Computed values

At the r²SCAN level, an In atom (neighbours O at 2.11, 2.15, 2.33 and 2.34 Å; nearest metal Ga at 2.95 Å; 1.94 Å from the defect) with the most spin in its sphere at an O vacancy (charge +1; the missing O was bonded to 1 In, 1 Ga and 2 Zn; nearest metals In at 1.9 Å, Zn at 2.3 Å, Zn at 2.4 Å, Ga at 2.7 Å and Zn at 3.6 Å) in low-density non-crystalline InGaZnO4 (mass density 5.24 g/cm³) (remark: a learned potential made the glass; this form is never the stable one in HSE06) shows a s-like net spin within the atom's PAW radius of 0.176 electrons, a spin-up minus spin-down p occupancy of the atom's PAW sphere of 0.080 electrons and a d-orbital spin population in the atom's PAW sphere of -0.002 electrons.